First-principles data

With MS2, we obtain for a sheet of 1T-HfS2 (P-3m1) (2 layers) an ionization energy of 6.61 eV.